DFT results

At the r2SCAN meta-GGA level, a Ga atom (bonded to 4 O; 4.00 Å from the defect) at an O vacancy (charge 0; the missing O was bonded to 3 In; nearest metals In at 1.8 Å, In at 1.9 Å, In at 2.3 Å, Ga at 3.2 Å and Zn at 3.6 Å) in low-density amorphous InGaZnO<sub>4</sub> (4.75 g/cm³) (remark: such values missed their lab check; a learned potential made the glass) shows a quadrupole coupling C_Q of ⁷¹Ga of 11.2 MHz and a field-gradient asymmetry η of 0.60.